Computed values

When tetragonal intermetallic MnIr4CuAl2 (space group P4/mmm, #123) is calculated with r²SCAN, the DOS near E_F (about ±0.4 eV) is 0.594 states/eV per atom and the largest on-site spin moment is 3.629 Bohr magnetons. We ran PBEsol on tetragonal intermetallic Y3Ru2Al (space group P4/mmm, #123) (lattice parameters set to Y3Ru2In values) and found that its bulk modulus is 80 GPa. We ran rVV10 on triclinic C14H12N2O4 (space group P-1, #2) (remark: without LO-TO splitting) and found that its top zone-centre optical mode is 3147 cm-1. When trigonal Y3PSb2 (space group P-3m1, #164) is calculated with PBEsol, the bulk modulus is 73 GPa.